Calculated properties

Q: What does r2SCAN + one-dimensional multiphonon theory with HSE06 coupling give for N on Si's site next to Se on Si's site in diamond cubic Si (Fd-3m) (net spin 0 μB at charge +1 and 1 μB at charge 0) (remark: depends on the cell's size; other routes probably dominate; such values missed their lab check badly, and real capture can be far faster)?
A: The direct MPE electron capture cross section at 300 K (initial charge +1) is 2.2e-14 cm².

Q: What does DD-r2SCAN + one-dimensional multiphonon theory with HSE06 coupling give for Rh_{In} in bixbyite indium oxide (In site, CN = 6 (O), d_avg = 2.18 Å, M = 1 μB (q = +1), 0 μB (q = 0)) (remark: the host also self-traps holes; such values missed their lab check badly, and real capture can be far faster)?
A: The direct NMP hole capture cross section, 300 K, charge state 0 is 6.5e-20 cm².

Q: What does HSE06 + one-dimensional multiphonon theory give for Sb on Zr's site in monoclinic ZrO2 (P21/c) (net spin 0 μB at charge +1 and 1 μB at charge 0) (remark: one charge is never the lowest (negative U); from an extrapolated curve; near or past the s-wave limit, so it only shows fast capture; such values missed their lab check badly, and real capture can be far faster)?
A: The direct MPE electron capture cross section at 300 K (initial charge +1) is 2.2e-13 cm², the direct MPE electron capture cross section at 150 K (initial charge +1) is 3.9e-13 cm², the direct MPE electron capture cross section at 450 K (initial charge +1) is 1.6e-13 cm², the Cn (300 K, direct multiphonon capture, defect charge q = +1 before capture) is 1.4e-06 cm³/s and the apparent activation energy for thermally activated electron capture, from σn(T) near 300 K, capture at charge +1 is -0.02 eV.

Task: estimate the HISS + one-dimensional multiphonon theory with HSE06 coupling result for Ni_{Ga} in zinc-blende gallium phosphide (spin magnetic moments of 2 and 1 μB in charge states -1 and -2, respectively) (remark: other routes probably dominate; such values missed their lab check badly, and real capture can be far faster).
Answer: direct MPE electron capture cross section at 300 K (initial charge -1) 9.2e-23 cm²